Computed values

r2SCAN predicts that Nb₅Ge₂P (I4/mcm) has a shear modulus of 99 GPa and a Young's modulus of 255 GPa.
r2SCAN gives TaNbIr (Cmmm) a shear modulus of 122 GPa and a Young's modulus of 316 GPa.
r2SCAN+U+rVV10 predicts that CsCu₅O₃ (P-3m1) has a shear modulus of 4 GPa and a Young's modulus of 13 GPa.
r2SCAN predicts that Sc₂TiTa₂Si₄ (Pnma) has a shear modulus of 102 GPa and a Young's modulus of 250 GPa.
r2SCAN predicts that CsGdOs4Si2As2 (P4/mmm) has a shear modulus of 47 GPa and a Young's modulus of 116 GPa.
r2SCAN predicts that Sr₆Cr₂Ge₃MoO₁₈ (P-3m1) has a shear modulus of 118 GPa and a Young's modulus of 290 GPa.
PBEsol gives tetragonal Nb₅Ge₃ a shear modulus of 115 GPa and a Young's modulus of 289 GPa.
r2SCAN predicts that BeHf₅N₃ (P3m1) has a shear modulus of 132 GPa and a Young's modulus of 323 GPa.
r2SCAN gives RbKU₂O₆ (Fm-3m) a shear modulus of 74 GPa and a Young's modulus of 189 GPa.
PBEsol predicts that Hf8CdAl2PbN5 (P3m1) has a shear modulus of 82 GPa and a Young's modulus of 207 GPa.
r2SCAN+rVV10 gives Cs₄RbLi₄Te₄ (I4/mmm) a shear modulus of 8 GPa and a Young's modulus of 19 GPa.
r2SCAN+U predicts that Ni₃Ge₃V₂O₁₂ (C2/m) has a shear modulus of 87 GPa and a Young's modulus of 226 GPa.
r2SCAN+rVV10 predicts that B2AsP (R3m) has a shear modulus of 155 GPa and a Young's modulus of 350 GPa.
r2SCAN gives TaMnSb (F-43m) a shear modulus of 79 GPa and a Young's modulus of 199 GPa.
r2SCAN predicts that Tl₄In₂Cr₃HfTi₂Se₁₆ (C2) has a shear modulus of 12 GPa and a Young's modulus of 33 GPa.
r2SCAN predicts that Ba2SnB6S12 (R-3) has a shear modulus of 11 GPa and a Young's modulus of 30 GPa.